Within rev-vdW-DF2, Np4O4I3Br (I4mm) (remark: doubtful) is found to have a theoretical bandgap energy of 0.00 eV.
Within HISS, NaScS₂ (R-3m, No. 166) is found to have a theoretical bandgap energy of 3.25 eV.
Zr₈N₂O (C2/m, No. 12) was studied in HSE12s, where its theoretical bandgap energy equals 0.00 eV.
Within hybrid DFT (HSE06), the (110) surface plane of YScIrNi (F-43m, No. 216) (9.2 Å film) is found to have a theoretical bandgap energy of 0.00 eV.
Within GW (G₀W₀@r2SCAN), the (110) surface plane of Rb₂Te₅ (C2/m, No. 12) (13.5 Å film) is found to have a theoretical bandgap energy of 1.99 eV.
The (110) surface plane of Fe₅PtPdNi₃ (P4mm, No. 99) (3.7 Å film) was studied in DFT (r2SCAN), where its theoretical bandgap energy equals 0.00 eV.
A (11-20) slab of Ni₃GeSi (about 8 Å thick (on the ordered crystal's own axes), with Ti for the outermost Ge) was studied in hybrid DFT (HSE06), where its theoretical bandgap energy equals 0.00 eV.
The (110) surface of Mg2V2O7 (C2/m) (15.1 Å film) was studied in DFT (r2SCAN), where its theoretical bandgap energy equals 3.05 eV.